Relaxed structures from a DFT study of Sc on Mg's site next to a vacancy of O in MgO (Fm-3m)

They can include metastable forms and reference structures, such as a clean host or a free molecule. Learned potentials proposed many of the starting structures, and made any amorphous part.

A periodic cell (Mg79O79Sc, charge +2, net moment 1 μB), relaxed in HSE06:
159
Lattice="4.2019 8.4039 -8.4039 8.4039 8.4039 4.2019 8.4039 -8.4039 4.2019" pbc="T T T"
Mg 4.195 6.309 -6.304
O 6.308 6.302 -6.306
Mg 8.403 6.344 -6.295
Mg 6.302 8.411 -6.305
O 8.401 8.41 -6.299
O 8.401 12.601 -6.299
O 8.403 2.101 -4.202
Mg 10.554 2.101 -4.152
O 2.105 4.205 -4.202
Mg 4.196 4.206 -4.201
O 6.314 4.193 -4.211
O 10.492 4.193 -4.212
Mg 8.402 4.255 -4.15
O 4.205 6.305 -4.201
Mg 6.298 6.312 -4.199
O 8.4 6.304 -4.205
Mg 10.505 6.311 -4.198
O 6.297 8.408 -4.198
Mg 8.401 8.41 -4.199
O 10.499 8.402 -4.2
Mg 12.583 8.394 -4.205
O 8.397 10.505 -4.195
Mg 10.492 10.505 -4.205
O 12.583 10.505 -4.199
O 10.499 12.608 -4.2
Mg 12.583 12.617 -4.205
Mg 6.299 0 -2.09
O 8.404 0.002 -2.097
Mg 10.507 -0.005 -2.093
O 12.603 0 -2.107
O 2.106 2.101 -2.101
Mg 4.195 2.101 -2.091
O 6.308 2.101 -2.099
Mg 8.402 2.101 -2.064
O 10.499 2.101 -2.102
Mg 12.615 2.101 -2.101
O 14.705 2.101 -2.104
O 4.206 4.198 -2.105
Mg 6.299 4.203 -2.09
O 8.404 4.2 -2.097
Mg 10.507 4.208 -2.093
O 12.603 4.203 -2.107
Mg 14.705 4.196 -2.103
O 6.299 6.306 -2.096
Mg 8.403 6.312 -2.091
O 10.502 6.302 -2.101
Mg 12.599 6.298 -2.102
O 14.711 6.305 -2.105
Mg 16.806 6.263 -2.093
Mg 6.304 8.402 -2.105
O 8.397 8.409 -2.093
Mg 10.501 8.402 -2.1
O 12.609 8.409 -2.105
Mg 14.671 8.367 -2.102
Mg 8.422 10.505 -2.113
O 10.502 10.505 -2.1
Mg 12.569 10.505 -2.096
O 14.735 10.505 -2.125
Mg 10.501 12.609 -2.1
O 12.609 12.602 -2.105
Mg 14.671 12.643 -2.102
Sc 16.807 10.505 -2.007
Mg 6.314 -2.077 0
O 8.401 -2.103 0.005
Mg 10.506 -2.099 0.001
Mg 0.006 -0.003 0.002
O 2.098 0.004 -0.002
Mg 4.201 0.015 0.001
O 6.306 0.004 0.003
Mg 8.405 0 0.007
O 10.509 0.004 0.005
Mg 12.606 -0.009 -0.016
Mg 2.106 2.101 0.003
O 4.203 2.101 0
Mg 6.298 2.101 0.006
O 8.409 2.101 0.009
Mg 10.498 2.101 -0.011
O 12.605 2.101 -0.022
Mg 14.717 2.101 -0.017
Mg 4.201 4.188 0.001
O 6.306 4.199 0.003
Mg 8.405 4.203 0.007
O 10.509 4.199 0.005
Mg 12.606 4.212 -0.017
O 14.701 4.199 0.004
Mg 16.805 4.197 0.003
Mg 6.314 6.28 0
O 8.401 6.306 0.005
Mg 10.506 6.302 0.001
O 12.609 6.302 0.001
Mg 14.702 6.295 0.003
O 16.804 6.303 -0.003
Mg 18.909 6.296 0.004
Mg 8.426 8.393 0
O 10.509 8.402 0
Mg 12.6 8.401 0.001
O 14.718 8.414 -0.009
O 18.896 8.414 -0.01
Mg 10.512 10.505 0.002
O 12.609 10.505 -0.008
Mg 16.806 8.352 0.052
Mg 14.655 10.505 0.051
Mg 12.607 2.101 1.979
Mg 6.338 -4.165 2.101
O 8.401 -4.206 2.098
Mg 10.511 -4.203 2.101
O 6.296 -2.102 2.099
Mg 8.41 -2.094 2.102
O 10.511 -2.097 2.106
Mg 12.606 -2.122 2.088
Mg 6.299 0.007 2.103
O 8.409 0.005 2.109
Mg 10.503 -0.002 2.097
O 12.606 0.024 2.123
Mg 4.201 2.101 2.101
O 6.3 2.101 2.104
Mg 8.382 2.101 2.089
O 10.531 2.101 2.124
O 14.68 2.101 2.125
Mg 6.299 4.196 2.103
O 8.409 4.198 2.109
Mg 10.503 4.205 2.097
O 12.606 4.179 2.123
Mg 14.708 4.205 2.097
O 16.8 4.198 2.109
O 6.296 6.305 2.099
Mg 8.41 6.296 2.102
O 10.511 6.299 2.106
Mg 12.606 6.325 2.088
O 14.703 6.301 2.106
Mg 16.807 6.294 2.111
O 18.906 6.305 2.101
O 8.401 8.409 2.098
Mg 10.511 8.405 2.101
O 12.61 8.409 2.097
O 8.4 -6.302 4.194
Mg 8.409 -4.198 4.204
O 10.502 -4.205 4.2
O 8.405 -2.098 4.201
Mg 10.494 -2.124 4.199
O 12.606 -2.125 4.205
Mg 12.606 -0.133 4.172
O 10.532 0.027 4.209
O 14.679 0.027 4.209
Mg 10.373 2.101 4.171
Mg 14.838 2.101 4.172
O 16.829 2.101 4.207
O 10.532 4.176 4.209
O 14.679 4.176 4.209
Mg 16.83 4.214 4.201
Mg 12.606 4.336 4.172
O 8.405 6.301 4.2
Mg 10.494 6.327 4.199
O 12.606 6.328 4.205
O 12.605 0.028 6.28
Mg 14.742 -0.037 6.302
O 14.677 2.101 6.279
Mg 16.846 2.101 6.311
O 12.605 4.175 6.28

A periodic cell (Mg79O79Sc, charge +1), relaxed in HSE06:
159
Lattice="4.2019 8.4039 -8.4039 8.4039 8.4039 4.2019 8.4039 -8.4039 4.2019" pbc="T T T"
O 8.403 4.201 -6.302
Mg 4.198 6.296 -6.301
O 6.302 6.296 -6.3
Mg 8.406 6.296 -6.299
Mg 6.302 8.367 -6.259
O 8.406 8.407 -6.299
Mg 8.436 10.503 -6.269
O 8.402 2.102 -4.201
Mg 10.481 2.102 -4.203
O 2.101 4.201 -4.202
Mg 4.205 4.205 -4.208
O 6.3 4.2 -4.199
Mg 8.4 4.203 -4.202
O 10.504 4.201 -4.202
Mg 12.568 4.245 -4.202
O 4.201 6.303 -4.201
Mg 6.302 6.295 -4.193
O 8.402 6.303 -4.201
Mg 10.497 6.311 -4.201
O 6.302 8.407 -4.2
Mg 8.407 8.401 -4.192
O 10.504 8.406 -4.201
Mg 12.605 8.41 -4.201
O 8.399 10.505 -4.203
Mg 10.51 10.505 -4.196
O 10.501 12.604 -4.204
Mg 12.603 12.599 -4.202
O 12.602 14.7 -4.202
O 8.403 0.001 -2.101
Mg 10.495 -0.003 -2.097
O 12.602 0.003 -2.098
O 2.101 2.105 -2.087
Mg 4.235 2.099 -2.134
O 6.302 2.101 -2.096
Mg 8.403 2.102 -2.101
O 10.505 2.101 -2.105
Mg 12.571 2.099 -2.068
O 14.706 2.105 -2.115
O 4.195 4.199 -2.095
Mg 6.308 4.205 -2.103
O 8.403 4.202 -2.101
Mg 10.498 4.205 -2.099
O 12.611 4.199 -2.107
Mg 14.706 4.245 -2.064
O 6.301 6.303 -2.099
Mg 8.403 6.302 -2.101
O 10.505 6.303 -2.103
Mg 12.602 6.312 -2.098
O 14.706 6.307 -2.102
Mg 16.81 6.312 -2.097
O 8.403 8.405 -2.101
Mg 10.505 8.404 -2.103
O 12.605 8.406 -2.101
Mg 14.707 8.41 -2.1
Mg 8.403 10.506 -2.101
O 10.503 10.505 -2.102
Mg 12.607 10.505 -2.104
O 14.705 10.505 -2.1
Mg 10.504 12.607 -2.104
O 12.604 12.605 -2.101
Mg 14.706 12.599 -2.099
Mg 6.311 -2.109 0
O 8.405 -2.101 0.001
Mg 10.504 -2.093 -0.007
Mg 4.245 -0.037 0
O 6.304 0.003 0.001
Mg 8.406 0 0.001
O 10.503 0.002 0
Mg 12.599 -0.002 0.009
Sc 2.1 2.127 0
O 4.188 2.105 0
Mg 6.325 2.102 0.001
O 8.405 2.102 -0.001
Mg 10.498 2.101 0.006
O 12.609 2.102 -0.001
Mg 14.705 2.102 0.023
Mg 4.238 4.245 0
O 6.302 4.201 0
Mg 8.406 4.203 0
O 10.506 4.2 -0.003
Mg 12.602 4.205 0.006
O 14.706 4.201 0
Mg 16.809 4.205 0.006
Mg 6.309 6.311 0
O 8.405 6.303 -0.001
Mg 10.504 6.295 -0.009
O 12.606 6.303 -0.001
Mg 14.707 6.311 0.007
O 16.805 6.303 -0.001
Mg 18.899 6.295 0
Mg 8.399 8.401 -0.009
O 10.505 8.407 -0.001
Mg 12.611 8.401 -0.009
O 14.707 8.406 0
Mg 16.805 8.404 -0.001
O 18.907 8.407 -0.001
Mg 20.966 8.367 0
Mg 10.505 10.506 -0.023
O 12.602 10.506 0.001
Mg 14.712 10.505 -0.005
Mg 6.296 -4.199 2.098
O 8.409 -4.205 2.107
Mg 10.504 -4.159 2.064
O 6.304 -2.101 2.101
Mg 8.401 -2.092 2.098
O 10.504 -2.097 2.102
Mg 12.609 -2.092 2.098
Mg 6.311 -0.002 2.107
O 8.403 0.002 2.101
Mg 10.503 0.006 2.101
O 12.605 0.002 2.101
Mg 14.705 0 2.104
O 6.301 2.102 2.098
Mg 8.406 2.102 2.103
O 10.505 2.101 2.1
Mg 12.603 2.102 2.104
O 14.707 2.102 2.103
Mg 6.308 4.205 2.105
O 8.403 4.201 2.1
Mg 10.504 4.195 2.099
O 12.606 4.201 2.101
Mg 14.706 4.203 2.104
O 16.807 4.202 2.101
O 6.301 6.303 2.101
Mg 8.401 6.296 2.098
O 10.505 6.296 2.098
Mg 12.608 6.296 2.099
O 14.707 6.303 2.103
Mg 16.807 6.302 2.101
O 18.907 6.303 2.099
O 8.4 8.407 2.098
Mg 10.505 8.367 2.058
O 12.609 8.407 2.098
Mg 14.716 8.401 2.097
O 8.417 -6.299 4.202
O 10.504 -4.191 4.202
O 8.404 -2.097 4.202
Mg 10.504 -2.072 4.202
O 12.604 -2.097 4.202
O 10.504 0.004 4.202
Mg 12.606 0.006 4.201
O 14.706 0.002 4.201
O 8.402 2.101 4.201
Mg 10.504 2.101 4.202
O 12.606 2.101 4.203
Mg 14.701 2.101 4.196
O 16.812 2.101 4.203
O 10.504 4.197 4.202
Mg 12.607 4.195 4.202
O 14.709 4.2 4.204
Mg 16.805 4.205 4.196
Mg 10.504 6.266 4.202
O 12.608 6.296 4.203
O 12.599 -4.205 6.297
O 12.605 0.002 6.303
Mg 14.697 -0.002 6.297
Mg 12.602 2.102 6.301
O 14.707 2.102 6.307
Mg 16.774 2.099 6.269

A periodic cell (Mg79O79Sc, net moment 1 μB), relaxed in HSE06:
159
Lattice="4.2019 8.4039 -8.4039 8.4039 8.4039 4.2019 8.4039 -8.4039 4.2019" pbc="T T T"
Mg 4.195 6.303 -6.303
O 6.301 6.294 -6.292
Mg 6.302 8.369 -6.273
O 8.429 8.402 -6.278
O 8.402 12.603 -6.3
O 8.4 2.103 -4.206
Mg 10.475 2.11 -4.204
O 12.505 2.139 -4.202
O 2.101 4.199 -4.2
Mg 4.202 4.203 -4.203
O 6.302 4.202 -4.2
Mg 8.399 4.209 -4.203
O 10.488 4.217 -4.202
Mg 12.594 4.208 -4.202
O 4.199 6.301 -4.199
Mg 6.301 6.298 -4.194
O 8.401 6.306 -4.199
Mg 10.502 6.305 -4.201
O 12.602 6.307 -4.201
O 6.3 8.402 -4.197
Mg 8.41 8.403 -4.194
O 10.511 8.405 -4.194
Mg 12.607 8.405 -4.199
O 8.405 10.505 -4.199
Mg 10.511 10.505 -4.196
O 12.609 10.507 -4.198
O 10.502 12.603 -4.2
Mg 12.605 12.607 -4.201
O 12.589 14.697 -4.202
O 8.403 -0.002 -2.101
Mg 10.491 -0.003 -2.096
O 12.579 -0.002 -2.078
O 2.102 2.091 -2.122
Mg 4.238 2.097 -2.113
O 6.318 2.103 -2.109
Mg 8.403 2.104 -2.101
O 10.488 2.103 -2.093
Mg 12.569 2.097 -2.089
O 14.704 2.091 -2.08
O 4.201 4.2 -2.103
Mg 6.307 4.205 -2.099
O 8.403 4.205 -2.101
Mg 10.499 4.205 -2.103
O 12.605 4.2 -2.099
Mg 14.706 4.218 -2.097
O 6.301 6.304 -2.102
Mg 8.403 6.304 -2.101
O 10.505 6.304 -2.1
Mg 12.605 6.303 -2.102
O 14.706 6.306 -2.099
O 8.403 8.405 -2.101
Mg 10.507 8.403 -2.101
O 12.609 8.405 -2.1
Mg 14.708 8.405 -2.102
Mg 8.403 10.505 -2.101
O 10.506 10.505 -2.099
Mg 12.609 10.506 -2.101
O 14.707 10.507 -2.103
Mg 10.504 12.606 -2.101
O 12.604 12.606 -2.099
Mg 14.706 12.607 -2.101
Mg 6.311 -2.106 0
O 8.406 -2.105 0.001
Mg 10.503 -2.101 0
Mg 4.243 -0.001 0.001
O 6.319 -0.004 0.001
Mg 8.405 -0.002 0.003
O 10.497 0 0.006
Mg 12.596 -0.002 0.007
Sc 2.1 1.991 0
O 4.302 2.139 0
Mg 6.331 2.11 0.002
O 8.407 2.103 0.004
Mg 10.497 2.102 0.005
O 12.601 2.102 0.002
Mg 14.704 2.099 0.011
Mg 4.212 4.208 0
O 6.319 4.217 0.001
Mg 8.407 4.209 0.001
O 10.504 4.202 -0.002
Mg 12.604 4.203 0.001
O 14.706 4.199 -0.002
Mg 16.807 4.2 0.001
Mg 6.304 6.305 -0.001
O 8.406 6.306 -0.003
Mg 10.506 6.298 -0.008
O 12.608 6.301 -0.003
Mg 14.707 6.303 0
O 16.805 6.299 -0.001
Mg 18.899 6.298 0
Mg 8.397 8.403 -0.007
O 10.506 8.402 -0.005
Mg 12.614 8.402 -0.007
O 14.714 8.404 -0.006
Mg 16.805 8.402 -0.003
O 18.892 8.4 -0.001
Mg 20.967 8.402 -0.001
Mg 10.506 10.503 -0.011
O 12.61 10.506 -0.002
Mg 14.713 10.506 -0.005
O 4.199 -4.2 2.1
Mg 6.298 -4.199 2.101
O 8.404 -4.205 2.098
Mg 10.505 -4.186 2.097
Mg 4.206 -2.099 2.1
O 6.308 -2.102 2.102
Mg 8.403 -2.101 2.103
O 10.504 -2.098 2.099
Mg 12.605 -2.1 2.102
Mg 6.315 -0.002 2.109
O 8.406 0 2.105
Mg 10.502 0.001 2.102
O 12.602 0.001 2.1
Mg 14.703 -0.001 2.101
Mg 4.236 2.097 2.114
O 6.318 2.103 2.112
Mg 8.407 2.103 2.106
O 10.503 2.103 2.103
Mg 12.601 2.103 2.101
O 14.704 2.101 2.1
Mg 6.307 4.205 2.101
O 8.406 4.204 2.102
Mg 10.504 4.203 2.101
O 12.606 4.202 2.099
Mg 14.706 4.202 2.101
O 16.807 4.199 2.101
O 6.297 6.302 2.1
Mg 8.398 6.304 2.102
O 10.505 6.295 2.09
Mg 12.612 6.303 2.102
O 14.712 6.299 2.099
Mg 16.807 6.299 2.101
O 18.902 6.299 2.103
O 8.377 8.402 2.076
Mg 10.504 8.369 2.071
O 12.631 8.402 2.078
Mg 14.719 8.401 2.096
O 10.504 -4.164 4.202
Mg 10.504 -2.093 4.202
O 12.608 -2.097 4.201
O 10.504 0.002 4.202
Mg 12.603 0.001 4.199
O 14.699 0.001 4.194
Mg 10.504 2.104 4.202
O 12.601 2.103 4.198
Mg 14.7 2.101 4.196
O 16.806 2.101 4.199
O 10.504 4.207 4.202
Mg 12.606 4.203 4.201
O 14.709 4.199 4.2
Mg 16.807 4.2 4.201
Mg 10.504 6.311 4.202
O 12.621 6.293 4.202
Mg 12.605 -2.101 6.301
O 12.602 0 6.299
Mg 14.693 -0.002 6.295
Mg 12.601 2.103 6.297
O 14.69 2.103 6.292
Mg 16.772 2.097 6.29

A periodic cell (Mg79O79Sc, charge +2, net moment 1 μB), relaxed in DD-r2SCAN (33.3% exact exchange):
159
Lattice="4.1658 8.3316 -8.3316 8.3316 8.3316 4.1658 8.3316 -8.3316 4.1658" pbc="T T T"
O 6.252 6.248 -6.253
Mg 4.158 6.255 -6.251
Mg 6.247 8.339 -6.252
Mg 8.33 6.289 -6.242
O 8.328 8.338 -6.246
O 8.328 12.492 -6.246
O 8.33 2.083 -4.165
O 2.086 4.169 -4.167
Mg 4.159 4.169 -4.166
O 6.259 4.157 -4.176
O 10.402 4.157 -4.177
O 8.327 6.25 -4.169
O 4.168 6.251 -4.166
Mg 6.244 6.257 -4.164
Mg 10.414 6.256 -4.163
O 6.242 8.335 -4.163
Mg 8.328 8.337 -4.164
O 10.408 8.33 -4.165
Mg 12.474 8.321 -4.17
O 8.324 10.415 -4.16
Mg 10.401 10.415 -4.17
O 12.473 10.415 -4.164
O 10.408 12.499 -4.165
Mg 12.474 12.508 -4.17
Mg 10.462 2.083 -4.118
Mg 8.329 4.217 -4.116
Mg 6.245 -0.001 -2.073
O 8.331 0.002 -2.08
Mg 10.416 -0.005 -2.076
O 12.493 0 -2.09
O 2.087 2.083 -2.084
Mg 4.158 2.083 -2.075
O 6.253 2.083 -2.082
O 10.408 2.083 -2.085
Mg 12.505 2.083 -2.085
O 14.578 2.083 -2.087
O 4.169 4.162 -2.088
Mg 6.245 4.167 -2.073
O 8.331 4.164 -2.08
Mg 10.416 4.171 -2.076
O 12.493 4.166 -2.09
Mg 14.578 4.159 -2.086
O 10.411 6.247 -2.084
Mg 12.489 6.243 -2.085
O 14.583 6.249 -2.088
Mg 16.661 6.208 -2.076
O 6.244 6.251 -2.079
Mg 8.33 6.257 -2.074
Mg 6.25 8.329 -2.089
O 8.323 8.336 -2.076
Mg 10.41 8.329 -2.083
O 12.499 8.335 -2.089
Mg 14.543 8.293 -2.084
Mg 8.349 10.415 -2.096
O 10.411 10.415 -2.083
Mg 12.46 10.415 -2.079
O 14.601 10.415 -2.108
Mg 10.41 12.5 -2.083
O 12.499 12.494 -2.088
Mg 14.543 12.536 -2.084
Mg 8.329 2.083 -2.049
Sc 16.662 10.415 -2.001
Mg 6.259 -2.059 -0.002
O 8.328 -2.085 0.004
Mg 10.415 -2.081 0
Mg 0.005 -0.003 0.001
O 2.08 0.003 -0.003
Mg 4.165 0.015 0
O 6.251 0.004 0.002
Mg 8.332 0 0.005
O 10.418 0.004 0.004
Mg 12.497 -0.009 -0.017
Mg 2.087 2.083 0.002
O 4.166 2.083 -0.001
Mg 6.244 2.083 0.004
O 8.336 2.083 0.008
Mg 10.407 2.083 -0.012
O 12.496 2.083 -0.023
Mg 14.589 2.083 -0.018
Mg 4.165 4.151 0
O 6.251 4.162 0.002
Mg 8.332 4.166 0.005
O 10.418 4.162 0.004
Mg 12.497 4.175 -0.018
O 14.573 4.162 0.003
Mg 16.66 4.161 0.002
Mg 6.259 6.225 -0.002
Mg 10.415 6.247 0
O 12.499 6.247 -0.001
Mg 14.575 6.24 0.002
O 16.659 6.248 -0.003
Mg 18.746 6.241 0.003
O 8.328 6.251 0.004
Mg 8.353 8.32 -0.002
O 10.418 8.329 -0.001
Mg 12.49 8.328 0
O 14.59 8.341 -0.01
Mg 16.661 8.28 0.05
O 18.733 8.341 -0.011
Mg 10.422 10.415 0
O 12.5 10.415 -0.009
Mg 14.529 10.415 0.049
Mg 12.498 2.083 1.961
O 8.329 -4.169 2.078
Mg 10.42 -4.167 2.082
Mg 6.284 -4.127 2.082
O 6.242 -2.083 2.08
Mg 8.338 -2.076 2.082
O 10.42 -2.079 2.087
Mg 12.497 -2.105 2.068
Mg 6.244 0.007 2.083
O 8.336 0.005 2.089
Mg 10.412 -0.003 2.077
O 12.497 0.024 2.104
Mg 4.164 2.083 2.081
O 6.245 2.083 2.084
Mg 8.309 2.083 2.07
O 10.44 2.083 2.105
O 14.553 2.083 2.106
O 12.497 4.142 2.104
Mg 6.245 4.159 2.083
O 8.336 4.161 2.089
Mg 10.412 4.169 2.077
Mg 14.582 4.169 2.077
O 16.655 4.162 2.09
O 6.242 6.25 2.08
Mg 8.338 6.242 2.082
O 10.42 6.245 2.087
O 14.576 6.246 2.086
Mg 16.662 6.24 2.091
Mg 12.497 6.271 2.068
O 18.742 6.25 2.081
O 8.329 8.335 2.078
Mg 10.42 8.333 2.082
O 12.501 8.336 2.078
Mg 12.497 -0.135 4.134
Mg 10.28 2.083 4.134
Mg 14.712 2.083 4.135
Mg 12.497 4.301 4.134
O 8.327 -6.249 4.158
Mg 8.337 -4.163 4.167
O 10.411 -4.169 4.163
O 8.332 -2.081 4.163
Mg 10.403 -2.106 4.162
O 12.497 -2.108 4.167
O 10.441 0.026 4.171
O 14.552 0.026 4.172
O 16.685 2.083 4.169
O 10.441 4.14 4.171
O 14.552 4.14 4.172
Mg 16.685 4.177 4.164
O 8.332 6.247 4.163
Mg 10.403 6.272 4.162
O 12.497 6.274 4.167
O 12.496 0.021 6.224
Mg 14.616 -0.038 6.248
O 14.557 2.083 6.224
O 12.496 4.145 6.224
Mg 16.7 2.083 6.256

A periodic cell (Mg79O79Sc, charge +1), relaxed in DD-r2SCAN (33.3% exact exchange):
159
Lattice="4.1658 8.3316 -8.3316 8.3316 8.3316 4.1658 8.3316 -8.3316 4.1658" pbc="T T T"
O 8.331 4.164 -6.247
Mg 4.161 6.241 -6.246
O 6.247 6.242 -6.246
Mg 8.333 6.241 -6.245
Mg 6.248 8.294 -6.2
O 8.334 8.333 -6.244
Mg 8.365 10.411 -6.213
O 8.329 2.082 -4.165
Mg 10.391 2.083 -4.166
Mg 4.168 4.167 -4.171
O 6.246 4.163 -4.162
Mg 8.328 4.166 -4.165
O 10.413 4.164 -4.166
Mg 12.46 4.206 -4.166
O 4.165 6.247 -4.164
Mg 6.248 6.239 -4.156
O 8.329 6.248 -4.165
Mg 10.407 6.255 -4.165
O 6.247 8.332 -4.162
Mg 8.335 8.327 -4.155
O 10.414 8.332 -4.165
Mg 12.496 8.336 -4.164
O 8.327 10.414 -4.165
Mg 10.42 10.413 -4.159
O 10.411 12.494 -4.167
Mg 12.494 12.489 -4.165
O 12.494 14.574 -4.166
O 8.331 -0.001 -2.082
Mg 10.404 -0.004 -2.078
O 12.493 0.002 -2.079
O 2.082 2.085 -2.076
Mg 4.2 2.08 -2.117
O 6.248 2.082 -2.079
Mg 8.331 2.083 -2.082
O 10.413 2.082 -2.086
O 14.579 2.085 -2.089
O 4.16 4.161 -2.076
Mg 6.254 4.167 -2.084
O 8.331 4.165 -2.082
Mg 10.407 4.167 -2.08
O 12.502 4.161 -2.088
O 6.247 6.247 -2.08
Mg 8.331 6.247 -2.082
O 10.415 6.247 -2.084
Mg 12.493 6.256 -2.08
O 14.579 6.252 -2.083
Mg 16.665 6.256 -2.079
O 8.331 8.331 -2.082
Mg 10.415 8.33 -2.085
O 12.497 8.332 -2.083
Mg 14.58 8.336 -2.082
Mg 8.331 10.414 -2.082
O 10.413 10.414 -2.084
Mg 12.499 10.414 -2.085
O 14.579 10.414 -2.082
Mg 10.414 12.497 -2.085
O 12.496 12.495 -2.083
Mg 14.58 12.489 -2.08
Mg 12.462 2.08 -2.048
Mg 14.579 4.206 -2.046
Mg 6.257 -2.092 0.001
O 8.333 -2.085 0.001
Mg 10.413 -2.077 -0.006
Mg 4.213 -0.038 0.001
O 6.251 0.001 0.001
Mg 8.334 -0.001 0.001
O 10.413 0.001 0
Mg 12.49 -0.004 0.01
Sc 2.082 2.097 0.001
O 4.158 2.085 0.001
Mg 6.271 2.083 0.002
O 8.332 2.082 0
Mg 10.408 2.082 0.006
O 12.499 2.082 0.001
Mg 14.578 2.083 0.023
Mg 4.201 4.206 0.001
O 6.248 4.164 0.001
Mg 8.334 4.166 0.001
O 10.415 4.163 -0.002
Mg 12.493 4.167 0.007
O 14.579 4.164 0.001
Mg 16.664 4.167 0.007
O 8.333 6.248 0
Mg 10.414 6.239 -0.009
O 12.497 6.247 -0.001
O 16.66 6.247 0
Mg 18.736 6.239 0.001
Mg 6.255 6.255 0
Mg 14.58 6.255 0.007
Mg 8.326 8.327 -0.009
O 10.414 8.332 -0.003
Mg 12.503 8.328 -0.009
O 14.58 8.332 0.001
Mg 16.66 8.33 0
O 18.742 8.332 0
Mg 20.78 8.294 0
Mg 10.415 10.415 -0.022
O 12.494 10.414 0.001
Mg 14.586 10.413 -0.005
O 10.414 12.496 0
Mg 10.414 -4.125 2.047
Mg 10.414 8.294 2.036
Mg 6.242 -4.164 2.08
O 8.337 -4.171 2.089
O 6.249 -2.084 2.084
Mg 8.329 -2.076 2.08
O 10.414 -2.08 2.084
Mg 12.5 -2.076 2.081
Mg 6.257 -0.004 2.09
O 8.331 0 2.084
Mg 10.413 0.004 2.083
O 12.496 0 2.084
Mg 14.579 -0.001 2.086
O 6.248 2.082 2.081
Mg 8.334 2.082 2.086
O 10.414 2.082 2.083
Mg 12.494 2.082 2.086
O 14.58 2.082 2.085
O 4.159 4.161 2.078
Mg 6.254 4.167 2.087
O 8.331 4.164 2.083
Mg 10.414 4.158 2.081
O 12.497 4.164 2.084
Mg 14.579 4.166 2.086
O 16.662 4.165 2.083
O 6.247 6.247 2.083
Mg 8.328 6.241 2.08
O 10.414 6.242 2.081
Mg 12.5 6.241 2.081
O 14.58 6.248 2.085
Mg 16.662 6.247 2.083
O 18.745 6.248 2.082
O 8.328 8.333 2.08
O 12.5 8.333 2.08
Mg 14.589 8.327 2.079
O 8.338 -6.247 4.166
O 10.414 -4.154 4.166
O 8.331 -2.08 4.166
Mg 10.414 -2.056 4.166
O 12.496 -2.08 4.167
O 10.414 0.002 4.166
Mg 12.497 0.004 4.165
O 14.579 0.001 4.166
O 8.33 2.082 4.166
Mg 10.414 2.081 4.166
O 12.497 2.082 4.167
Mg 14.574 2.082 4.16
O 16.666 2.082 4.166
O 10.414 4.16 4.166
Mg 12.499 4.158 4.166
O 14.582 4.163 4.168
Mg 16.66 4.167 4.16
Mg 10.414 6.21 4.166
O 12.499 6.242 4.167
O 12.496 0 6.249
Mg 14.57 -0.004 6.243
Mg 12.494 2.082 6.247
Mg 16.628 2.08 6.214
O 14.579 2.082 6.252
